Simulation summary

At the DFT (r2SCAN) level, Rh$_2$GaBi (P6$_3$/mmc) shows a bulk modulus of 148 GPa.
According to DFT (r2SCAN), ScOsIr2 (P4/mmm) has a bulk modulus of 269 GPa.
According to DFT (r2SCAN), MgOsSi (Pnma) has a bulk modulus of 164 GPa.
According to DFT (r2SCAN), Gd2Bi (I4/mmm) has a bulk modulus of 56 GPa.
At the DFT (r2SCAN) level, PtAl$_2$Te$_4$ (I4/m) shows a bulk modulus of 23 GPa.
At the DFT (r2SCAN) level, ScIr$_3$ (P4/mmm) shows a bulk modulus of 264 GPa.
According to r²SCAN+U, CoCr$_5$O$_9$ (P-1) has a bulk modulus of 230 GPa.
At the DFT (r2SCAN) level, YNiGa (P-62m) shows a bulk modulus of 102 GPa.